DFT results

With vdW-DF-C09, we obtain for cadmium metatitanate (CdTiO₃) (space group I4/mcm, #140) a harmonic mean of the directional hole effective masses of 1.702 m_0.
Calculations on Nb10PdPt (space group C2/m) with hybrid DFT (HSE06) yield a theoretical Eg of 0.00 eV.
Calculations on KCo₂Se₂ (space group I4/mmm, #139) with DFT (PBEsol) yield a theoretical Eg of 0.00 eV.
With hybrid DFT (HSE06), we obtain for tantalum monophosphide (TaP) (space group Fm3̄m, #225) a cell volume per atom of 15.8 Å³ per atom.
Calculations on tetragonal strontium tin oxide (space group I4/mcm, #140) (6 GPa) with DFT (r2SCAN) yield an absorption edge at α = 10 μm⁻¹ of 4.492 eV, a 589 nm reflectivity of 10.89 %, a real part of the complex refractive index at 589 nm of 1.985, a k at 589 nm of 0.000, a real part of the complex refractive index at 193 nm of 2.274 and a k at 193 nm of 0.271.
Calculations on potassium hexabromotitanate(IV) (K₂TiBr₆) (space group I4/m, #87) with PET-OMat-S+D3(BJ) (machine-learned potential) yield a K0 of 16 GPa.
With vdW-DF3-opt2, we obtain for NaZnAs (space group P6₃/mmc, #194) a theoretical Eg of 0.26 eV.
Calculations on manganese ditelluride (MnTe₂) (space group Cmce, #64) (+1.6% (001) biaxial strain, out-of-plane dimension fixed) with DFT (LDA) yield an average DOS within approximately ±0.2 eV of the Fermi level of 0.734 states/eV per atom, a spin polarization ratio near the Fermi energy of -48.68 %, a largest atomic spin magnetic moment of 2.384 μB, a ΔE vs. the undeformed cell of 3.821 meV atom⁻¹ and a mean biaxial stress (tension positive) of 1.618 GPa. Experimentally, unstrained MnTe2 (cubic, Pa-3) has an ordered moment of 5 μB (for Mn, 4.2 K).
With TASK, we obtain for Ge₂H₁₂B₂N₂ (space group P2₁/c, #14) (remark: doubtful) a harmonic mean of the directional hole effective masses of 2.373 m_0.
Calculations on Nb₃B₂ (space group P4/mbm, #127) (-1.2% biaxial strain parallel to (001)) with BEEF-vdW yield an average DOS within approximately ±0.2 eV of the Fermi level of 0.273 states/eV per atom.
With MGGAC, we obtain for Rh₃Ni₂Cu (space group P3m1, #156) a net spin moment of 0.63 μ_B/atom.
Calculations on L11 PtCu (space group R-3m) with DFT (LDA) yield a cell volume per atom of 13.0 Å³ per atom.
With DFT (PBEsol), we obtain for In₅N₃As₂ (space group I4/mmm, #139) (9 GPa) a theoretical Eg of 0.00 eV.
Calculations on CuAlF₆ (space group P3̄, #147) with DFT (PBEsol) (remark: doubtful) yield a largest atomic spin magnetic moment of 0.950 μB.
With DFT (r2SCAN), we obtain for Na₂InBiI₆ (space group R3, #146) a density ρ of 4.484 g/cm3, a mean nearest-neighbour distance of 3.152 Å, a unit-cell edge length a of 8.052 Å, a lattice constant c of 22.38 Å and an average nearest-neighbor distance at the 4-coordinate I site of 3.254 Å.
With TM, we obtain for AgGaO2 (space group Pna21) (-0.5% biaxial strain in the (100) plane) an electron effective mass m* of 0.23 m_0.
Calculations on MgCd₄S₄Te (space group R3m, #160) (uniaxial strain ε = +2.4% along [0001]) with hybrid DFT (HSE06) yield a theoretical Eg of 0.68 eV.
With SCAN+rVV10, we obtain for Mg₄ZnGa (space group P4/mmm, #123) (+3% strain along [100], no Poisson relaxation) an average DOS within approximately ±0.2 eV of the Fermi level of 0.367 states/eV per atom.
With SevenNet-l3i5 (machine-learned potential), we obtain for VRuCoGa (space group F4̄3m, #216) a Voigt–Reuss–Hill shear modulus of 24.18 GPa, a polycrystalline Young's modulus (Hill) of 69.93 GPa, a C11 of 222.4 GPa, a C12 of 212.1 GPa, a C44 of 58.13 GPa and a ν (Hill average) of 0.446.
Calculations on MnCoNiAu₆ (space group Cm, #8) with DFT (r2SCAN) yield a cell volume per atom of 15.9 Å³ per atom.
Calculations on WRhCoCu (space group F4̄3m, #216) with DFT (r2SCAN) (remark: doubtful: the cell is unstable against strain in DFT) yield a K0 of 246 GPa.
Calculations on CoPd₅ (space group P6̄m2, #187) (-0.8% biaxial strain parallel to (0001)) with DFT (PBEsol) yield an average DOS within approximately ±0.2 eV of the Fermi level of 1.408 states/eV per atom, a spin polarization ratio near the Fermi energy of -39.11 %, a largest atomic spin magnetic moment of 2.037 μB, an orbital magnetic moment of the most magnetic element of 0.105 μB, a ΔE vs. the undeformed cell of 2.142 meV atom⁻¹ and a mean biaxial stress (tension positive) of -2.914 GPa.
With optB88-vdW, we obtain for Ba₃In₂O₆ (space group I4/mmm, #139) (uniaxial strain ε = +1.5% along [100]) a theoretical minimum direct band gap of 1.386 eV.
Calculations on CaVIrGe₂ (space group I4̄m2, #119) with BLYP (remark: doubtful: it includes the strain energy of another functional's geometry) yield a ΔHf of -0.44 eV per atom.